Calculated properties

r2SCAN run on HfSn3O8 in P2/m finished: heat of formation = -2.34 eV atom⁻¹
AM05 run on HfAu4Ag in C2/m finished: heat of formation = -0.31 eV atom⁻¹
PET-OMat-S (machine-learned potential) run on Zr3RhGa5 in P-62m, No. 189 finished: heat of formation = -0.66 eV atom⁻¹
r2SCAN+SOC run on NaGaSnS4 in I-4, No. 82 finished: heat of formation = -0.86 eV atom⁻¹
r2SCAN run on Sn3Ge6Si in R3m finished: heat of formation = 0.07 eV atom⁻¹
PBEsol run on ordered AlAs0.2Sb0.8 in R3m, No. 160 finished: heat of formation = -0.15 eV atom⁻¹
PET-OMAD-S+D3(BJ) (machine-learned potential) run on AlPSe3 in C2/m, No. 12 finished: heat of formation = -0.31 eV atom⁻¹
PBEsol run on Cu2MgSiTe4 in I-42m, No. 121 finished: heat of formation = -0.23 eV atom⁻¹
AM05 run on Ti8FeRuPd2 in I4/mmm, No. 139 (remark: doubtful: it includes the strain energy of another functional's geometry) finished: heat of formation = -0.42 eV atom⁻¹
TM run on BeHg3S4 in P-43m finished: heat of formation = -0.33 eV atom⁻¹
LDA run on ZrAu in P4/nmm, No. 129 finished: heat of formation = -0.62 eV atom⁻¹
SevenNet-l3i5 (machine-learned potential) run on Ag2CuGaF6 in C2/m finished: heat of formation = -1.70 eV atom⁻¹